Calculated properties

bare (0001) face of ruthenium, tricarbonyl(trimethylenemethane)ruthenium adsorbed on a full inhibitor layer of 3-hexyne (bound by hexyne → C6H9* + ½ H2; 3.2 per nm²), 1.57 nm² cell by transition-state theory on optB88-vdW//r2SCAN+rVV10 (remark: not checked against measurements; with estimated vibrations) → log10(k_des/s⁻¹) for molecular desorption at 150 °C 12.7
non-crystalline SiO2 with 4.1 OH groups per square nanometre and Mo(=NtBu)2(NMe2) grafted onto O by dimethylamine elimination between Mo(=NtBu)2(NMe2)2 and a surface O-H group, H2 adsorbed, 1.45 nm² cell by transition-state theory on rev-vdW-DF2//r2SCAN+rVV10 (remark: not checked against measurements; one patch of a glass that a learned potential made; the slab has a lower form) → log10(k_des/s⁻¹) for molecular desorption at 150 °C 12.8, log10(k_des/s⁻¹) for molecular desorption at 250 °C 12.7, log10(k_des/s⁻¹) for molecular desorption at 350 °C 12.7, log10(k_des/s⁻¹) for molecular desorption at 450 °C 12.6
bare (110) face of tungsten, methoxo(methyl)bis(methylcyclopentadienyl)hafnium adsorbed on a full inhibitor layer of acetic acid (bound by AcOH → C2H3O2* + ½ H2; 7.4 per nm²), less one molecule per cell,, 1.48 nm² cell by transition-state theory on optB88-vdW//r2SCAN+rVV10 (remark: not checked against measurements; with estimated vibrations) → log10(k_des/s⁻¹) for molecular desorption at 150 °C 11.4, log10(k_des/s⁻¹) for molecular desorption at 250 °C 12.8
amorphous Si3N4 with 4.3×10¹⁴ cm⁻² NH2 and 4.3×10¹⁴ cm⁻² NH, MoCl5 adsorbed on a full inhibitor layer of octylphosphonic acid (bound by OctPO3H2 + NH2* → PC8H18O3* + NH3; 4.3 per nm²), less one molecule per cell,, 1.16 nm² cell by transition-state theory on HSE06-D3(BJ)//r2SCAN+rVV10 (remark: not checked against measurements; one patch of a glass that a learned potential made; the reference layer relaxed to a lower form; the slab has a lower form; with estimated vibrations) → log10(k_des/s⁻¹) for molecular desorption at 250 °C 11.5, log10(k_des/s⁻¹) for molecular desorption at 400 °C 12.7
amorphous Al2O3 with 7.2 OH/nm², bis(tert-butylimido)bis(dimethylamido)molybdenum adsorbed on a full inhibitor layer of butylphosphonic acid (bound by BuPO3H2 + OH* → PC4H10O3* + H2O; 5.4 per nm²), 1.11 nm² cell by transition-state theory on HSE06-D3(BJ)//r2SCAN+rVV10 (remark: not checked against measurements; crowded by its periodic images; one patch of a glass that a learned potential made; the reference layer relaxed to a lower form; the slab has a lower form; with estimated vibrations) → log10(k_des/s⁻¹) for molecular desorption at 150 °C 11.5
clean TiN(100), bis(ethylbenzene)molybdenum adsorbed on a full inhibitor layer of trimethoxy(propyl)silane (bound by Si(nPr)(OMe)3 → SiC5H13O2* + CH3O*; 1.7 per nm²), 1.78 nm² cell by transition-state theory on r2SCAN+rVV10 (remark: not checked against measurements; with estimated vibrations) → log10(k_des/s⁻¹) for molecular desorption at 150 °C 12.2
bare (110) face of molybdenum, dicarbonyl(methylcyclopentadienyl)(nitrosyl)molybdenum adsorbed on a full inhibitor layer of (dimethylamino)trimethylsilane (bound by SiMe3(NMe2) → SiC5H14N* + ½ H2; 2.0 per nm²), 1.54 nm² cell by transition-state theory on r2SCAN+rVV10 (remark: not checked against measurements; it binds more strongly between the inhibitors; with estimated vibrations) → log10(k_des/s⁻¹) for molecular desorption at 150 °C 12.9
bare (111) face of copper, (cyclopentadienyl)tris(dimethylamido)hafnium adsorbed on a full inhibitor layer of butylamine (bound by BuNH2 → C4H10N* + ½ H2; 6.1 per nm²), 1.48 nm² cell by transition-state theory on optB88-vdW//r2SCAN+rVV10 (remark: not checked against measurements; with estimated vibrations) → log10(k_des/s⁻¹) for molecular desorption at 150 °C 12.5
amorphous HfO2 with a surface F density of 6.7 nm⁻², full inhibitor layer of aniline (bound by aniline → aniline*), 1.19 nm² cell, 3.3 molecules per nm² by transition-state theory on rev-vdW-DF2//r2SCAN+rVV10 (remark: r2SCAN+rVV10 missed its lab check on layers' densities and losses; one patch of a glass that a learned potential made; the slab has a lower form) → log10(k_des/s⁻¹) for molecular desorption at 150 °C 8.5, log10(k_des/s⁻¹) for molecular desorption at 250 °C 10.3, log10(k_des/s⁻¹) for molecular desorption at 350 °C 11.4, log10(k_des/s⁻¹) for molecular desorption at 450 °C 12.2